First-principles data

unsupported 8-cation-layer Hf0.5Zr0.5O2 (112) slab cleaved from the tetragonal P42/nmc phase, cations ordered in alternating Hf and Zr planes, 4 H2O added to each face of the 37 Å² surface cell, Miller indices for a 3.6 × 3.6 × 5.2 Å cell | one-shot HSE06 on r²SCAN+rVV10 orbitals and geometries (remark: not checked against measurements; it may have no barrier to the lower form; sensitive to the arrangement of H; only metastable; the k-mesh can miss a band edge) | electron affinity (from the bulk band edge, mean of both faces): 1.00 eV
protolysis reaction AlCl3(g) + (CH3)2NNH2(g) → Al(CH3N(CH3)NH)Cl2(g) + HCl(g) | CCSD(T)//ωB97X-D3(BJ) | reaction enthalpy at 298 K: 25.0 kJ/mol
MoO2Cl2 adsorbed on the fluorinated m-ZrO2(-111) surface with a surface F density of 18.0 nm⁻², coverage 0.75 × 10¹⁴ cm⁻², molecular state | r²SCAN+rVV10 (remark: the surface is metastable, as it has a lower form; a bond of the surface opens) | net Bader charge on the adsorbate: 0.07 e | vacuum level shift on adsorption: -0.50 eV
the reaction Ti(NH3)I3* → TiI3* + NH3* on N/Ti-terminated TiN(100) | rev-vdW-DF2 (remark: this method puts whole depositions too far uphill) | reaction energy (each species adsorbed separately): 0.25 eV
layered hexagonal (held flat) AlN with Sc on 16.7% of the cation sites, clamped to the wurtzite phase's (0001) plane at +1% biaxial strain, one quasi-random Al40Sc8N48 cell | r²SCAN+rVV10 (remark: not checked against measurements) | lattice constant a: 3.212 Å | lattice constant c: 4.396 Å
α-SnO in P4/nmm, Ga on Sn's site, with the pure elements as reservoirs | r²SCAN+rVV10 with HSE06 band edges (remark: an unsure finite-size correction; not checked against measurements) | formation energy with Fermi level in mid gap: 0.52 eV | most stable charge with Fermi level in mid gap: -1 e
thermal ALD of CoSi2 on Si-terminated CoSi2(111) from Co(CH2CHCH2)(CO)3, then SiH3N(CH3)2, doses: 10 Pa for 2 s then 100 Pa for 10 s, with 5 s purges | a mean-field microkinetic model on optB88-vdW//rev-vdW-DF2 (worse than guessing on published processes) (remark: this model missed its lab check; growth from the precursor alone may be false; the model has no sink for the precursor's carbon, so any that stays limits growth; no growth of CoSi2, with solid C favoured; that may be false, as this functional puts deposition too far uphill) | net Co growth per cycle (200 °C): 0.11 atoms/nm² | net Si growth per cycle (200 °C): 0.21 atoms/nm²
amorphous In-Ga oxide (In:Ga = 1:2), In atom (bonded to 6 O at 2.12 to 2.29 Å), defect-free, quenched sample 2 | LAK on r²SCAN geometries (remark: such values missed their lab check, which had only other elements; a learned potential made the glass) | quadrupole coupling C_Q of ¹¹⁵In: 195 MHz